First-principles data

CH₂C adsorbed on the Co/Si termination of CoSi₂(110) / rev-vdW-DF2 / shortest bond from adsorbate C to surface Si 1.90 Å / shortest bond from adsorbate C to surface Co 1.99 Å / C-C bond length within the adsorbate 1.41 Å / C-H bond length within the adsorbate 1.09 Å
CHCHCHC(C)C adsorbed on Ni/Si-terminated NiSi(111) / rev-vdW-DF2 / shortest bond from adsorbate C to surface Si 1.83 Å / shortest bond from adsorbate C to surface Ni 1.88 Å / longest C-C bond length within the adsorbate 1.50 Å / C-H bond length within the adsorbate 1.10 Å